r2SCAN ΔSCF on HSE06 geometries predicts that a Si atom (bonded to 3 N at 1.69 to 1.79 Å and 1 Si at 2.53 Å; 1.8 Å from the defect's centre; 6.7 Å into the amorphous Si3N4 from the interface) at an N vacancy (charge -1; 5.8 Å into the amorphous Si3N4 from the interface) in a stack of SiO2 on Si3N4 (remark: atoms' shifts narrowly missed their lab check; one small model of the interface; the frozen core made Si's shifts 12% too large in test molecules) has a core-level Si 2p binding-energy shift (relative to the same atom without the defect) of -1.48 eV.

PBEsol ΔSCF on HSE06 geometries predicts that a Si atom (bonded to 3 O at 1.64 Å and 1 Si at 2.43 Å; 1.4 Å into the amorphous SiO2 from the interface) in a stack of SiO2 on Si(001) (model 3) (remark: atoms' shifts narrowly missed their lab check; one small model of the interface; the frozen core made Si's shifts 12% too large in test molecules; includes this model's interface dipole) has a core-level Si 2p binding-energy shift (relative to the mean line inside the Si) of 2.85 eV, an initial-state part of the Si 2p shift (relative to the mean line inside the Si) of 1.66 eV and a final-state (screening) part of the Si 2p shift (relative to the mean line inside the Si) of 1.19 eV.

PBEsol ΔSCF on HSE06 geometries predicts that a Si atom (bonded to 3 O at 1.62 to 1.65 Å; 1.4 Å from the defect's centre; 3.1 Å into the amorphous SiO2 from the interface at the C face (000-1) of 4H-SiC) at an O vacancy (charge 0; 3.8 Å into the amorphous SiO2 from the interface at the C face (000-1) of 4H-SiC) in a stack of SiO2 on the polar planes of SiC (4H polytype) (remark: atoms' shifts narrowly missed their lab check; one small model of the interface; the frozen core made Si's shifts 12% too large in test molecules) has a core-level Si 2p binding-energy shift (relative to the same atom without the defect) of -0.60 eV, an initial-state part of the Si 2p shift (relative to the same atom without the defect) of 0.03 eV and a final-state (screening) part of the Si 2p shift (relative to the same atom without the defect) of -0.63 eV.

PBEsol ΔSCF on r2SCAN geometries gives C on O's site next to interstitial H in alpha-quartz SiO2 (P3221) (charge +1, atom: Si with 3 O at 1.59 to 1.61 Å and 1 C at 1.87 Å, 1.9 Å from the defect) (remark: such values missed their lab check; the frozen core may make Si's shifts 10 to 20% too large; less sure, as charge may have moved towards the hole) a core-level Si 2p binding-energy shift (relative to the perfect crystal) of 0.62 eV.

PBEsol ΔSCF on HSE06 geometries gives a Si atom (bonded to 1 O at 1.66 Å, 1 Ge at 2.32 Å and 2 Si at 2.33 to 2.60 Å; 1.4 Å from the defect's centre; 0.9 Å into the Si0.75Ge0.25 from the interface) at an O vacancy (charge 0; 0.3 Å into the Si0.75Ge0.25 from the interface) in a stack of SiO2 on Si0.75Ge0.25(001) pseudomorphic to Si (remark: atoms' shifts narrowly missed their lab check; one small model of the interface; the alloy is an ordered stand-in; the frozen core made Si's shifts 12% too large in test molecules) a core-level Si 2p binding-energy shift (relative to the mean line inside the Si0.75Ge0.25 without the defect) of 0.80 eV, an initial-state part of the Si 2p shift (relative to the mean line inside the Si0.75Ge0.25 without the defect) of 0.59 eV and a final-state (screening) part of the Si 2p shift (relative to the mean line inside the Si0.75Ge0.25 without the defect) of 0.21 eV.

r2SCAN ΔSCF on HSE06 geometries predicts that a Si atom (bonded to 2 N at 1.75 to 1.78 Å and 2 Si at 2.32 to 2.33 Å; 1.2 Å into the Si from the interface) in a stack of Si4O5N2 on Si(001) (remark: atoms' shifts narrowly missed their lab check; one small model of the interface; the frozen core made Si's shifts 12% too large in test molecules) has a core-level Si 2p binding-energy shift (relative to the mean line inside the Si) of 1.30 eV.

HSE06 ΔSCF on r2SCAN geometries predicts that the (F_i–F_i) defect complex in 4H-silicon carbide (4H polytype, charge 0, atom: Si with 2 F at 1.67 to 1.86 Å and 3 C at 1.86 to 1.91 Å, 1.7 Å from the defect) (remark: such values missed their lab check; the frozen core may make Si's shifts 10 to 20% too large) has a core-level Si 2p binding-energy shift (relative to the same site in the perfect crystal) of 1.17 eV and a core-level Si 2p binding-energy shift (relative to the mean over Si's sites in the perfect crystal) of 1.19 eV.

r2SCAN ΔSCF gives the (Bi_Si–C_i) defect complex in Si (silicon) (charge +1, atom: Si with 1 C at 1.77 Å, 2 Si at 2.31 Å and 1 Bi at 2.76 Å, 1.8 Å from the defect) (remark: such values missed their lab check; one k-point can split like atoms by about 0.3 eV; the frozen core may make Si's shifts 10 to 20% too large) a core-level Si 2p binding-energy shift (relative to the perfect crystal) of 0.69 eV, an initial-state part of the Si 2p shift (relative to the perfect crystal) of 0.66 eV and a final-state (screening) part of the Si 2p shift (relative to the perfect crystal) of 0.03 eV.

HSE06 ΔSCF gives a Si atom (bonded to 4 Si at 2.32 to 2.40 Å; 1.8 Å into the Si from the interface) in a stack of HfSiO4 on Si(001) (remark: atoms' shifts narrowly missed their lab check; one small model of the interface; the frozen core made Si's shifts 12% too large in test molecules) a core-level Si 2p binding-energy shift (relative to the mean line inside the Si) of -0.21 eV.

PBEsol ΔSCF on r2SCAN geometries predicts that interstitial Zn in zinc-blende SiGe (F-43m) (an ordered alloy, charge 0, atom: Si with 4 Ge at 2.41 to 2.46 Å and 1 Zn at 2.47 Å, 2.5 Å from the defect) (remark: such values missed their lab check; one k-point can split like atoms by about 0.3 eV; the frozen core may make Si's shifts 10 to 20% too large) has a core-level Si 2p binding-energy shift (relative to the perfect crystal) of 0.12 eV.

r2SCAN ΔSCF on HSE06 geometries predicts that a Si atom (bonded to 4 O at 1.60 to 1.65 Å; 3.4 Å from the defect's centre; 2.3 Å into the amorphous SiO2 from the interface) at interstitial H (charge +1; 2.1 Å into the amorphous SiO2 from the interface) in a stack of amorphous HfO2/amorphous SiO2 heterostructure (remark: atoms' shifts narrowly missed their lab check; one small model of the interface; the frozen core made Si's shifts 12% too large in test molecules; not converged with the cell's size) has a core-level Si 2p binding-energy shift (relative to the mean line inside the amorphous SiO2 without the defect) of 0.22 eV.